Calculated properties

compound & space group & system & theory & remark & defect formation enthalpy ΔH$_{f}$ [eV] \\
\hline
Pd$_{5}$LaCaAs$_{2}$ & #123 & neutral Pd$_{i}$ defect, 36-atom cell, from the pure elements & DFT-PBEsol & - & 1.91 \\
CoMoTiHf & #216 & neutral Mo$_{Hf}$ defect, 32-atom cell, from the pure elements & PET-OMat-S (machine-learned potential) & - & 0.26 \\
Cd$_{2}$Cs$_{2}$SPo$_{2}$ & #12 & neutral Cd$_{i}$ defect, 28-atom cell, from the pure elements & DFT-r2SCAN & - & 1.40 \\
AlGa$_{2}$In$_{3}$As$_{6}$ & #6 & neutral As$_{Ga}$ defect (site 1 of 2), 24-atom cell, from the pure elements & rev-vdW-DF2 & doubtful: it includes the strain energy of another functional's geometry & 1.74 \\